Computed values

Task: estimate the DFT (PBEsol) result for a (1 0 0)-oriented tetragonal Sc-Zr-Ti-Al compound ScZrTiAl surface (P4/nmm) (10.4 Å thick layer).
Answer: WF 3.7 eV

Q: What does r2SCAN+D3(BJ)-ATM give for a (0001)-oriented trigonal Pu-Ta-Rh compound Pu$_{2}$TaRh$_{9}$ surface (P$\bar{3}$m1) (6.8 Å thick layer)?
A: The WF is 3.9 eV.

Task: estimate the r2SCAN meta-GGA result for a (1 0 0)-oriented orthorhombic Co-Pt compound CoPt$_{5}$ surface (Cmmm) (7.7 Å thick layer).
Answer: WF 5.4 eV

Task: estimate the r2SCAN+SOC result for a (11$\bar{2}$0) slab of hexagonal magnesium platinum palladium germanide (Mg$_{4}$PtPdGe$_{2}$) (P$\bar{6}$m2) (6.6 Å thick layer).
Answer: WF 4.1 eV